Computed values

- Au3AsSe4 in P-43m, #215: DFT (PBEsol) Poisson's ratio νH in the Hill approximation 0.437, polycrystalline P-wave velocity 3.198 km/s, transverse elastic wave velocity in the polycrystal 1.067 km/s, elastic Debye temperature θD 123.3 K
- Mo2RhAl in Pmmm: DFT (PBEsol) Poisson's ratio νH in the Hill approximation 0.374, polycrystalline P-wave velocity 5.952 km/s, transverse elastic wave velocity in the polycrystal 2.666 km/s, elastic Debye temperature θD 367.2 K
- Sc4P3Se in Pm-3m: DFT (PBEsol) Poisson's ratio νH in the Hill approximation 0.231, polycrystalline P-wave velocity 6.997 km/s, transverse elastic wave velocity in the polycrystal 4.138 km/s, elastic Debye temperature θD 516.5 K
- HfRhPt in Imm2, #44: DFT (PBEsol) Poisson's ratio νH in the Hill approximation 0.362, polycrystalline P-wave velocity 4.265 km/s, transverse elastic wave velocity in the polycrystal 1.985 km/s, elastic Debye temperature θD 263.2 K